Simulation summary

B2 TiRu; MACE-MPA-0 (machine-learned potential); longitudinal sound velocity vl (polycrystalline) 6.581 km/s; speed of sound (shear waves, polycrystal) 3.465 km/s; θD from the mean sound velocity 472.3 K
indium gallium aluminum nitride In₄GaAlN₆ (Cm, No. 8); HSE06; theoretical smallest direct gap 1.708 eV
Pd-Al compound Pd₃Al (Pm3̄m, No. 221); r2SCAN; density of states within about 0.2 eV of the Fermi energy 0.754 states/eV per atom; avg. Fermi velocity vF 3.669 10⁵ m/s
rock-salt cesium chloride (Fm3̄m, No. 225); PBE+D3(BJ); mean clamped-ion dielectric constant 2.466; static refractive index n(0) averaged over directions 1.570; linear birefringence (e-ray index minus o-ray index) 0.000; vs expt.: refractive index 1.534 (B1, at 589 nm, high-temperature form); CsCl (phase not stated): electronic permittivity 2.6 (from n squared)
Ge₂ScSbTe₅ (Cm, No. 8); HSE06; theoretical band gap 0.5 eV
BaSrZrTiO₆ (Pmm2, No. 25), ε_biax = +1.5% in the (001) plane; r2SCAN (remark: doubtful); reciprocal of the direction-averaged inverse hole effective mass 1.425 m₀
yttrium indium gallium oxide Y₂InGaO₆ (P6̄m2, No. 187), under +1.2% shear between [112̄0] and [0001]; LDA; reciprocal of the direction-averaged inverse hole effective mass 1.183 m₀
indium aluminum oxide InAlO₃ (R32, No. 155), -1.5% axial strain in the [11̄00] direction; PBEsol; E_strained − E_unstrained 2.039 meV atom⁻¹; longitudinal stress in uniaxial tension (+) or compression (−) -3.944 GPa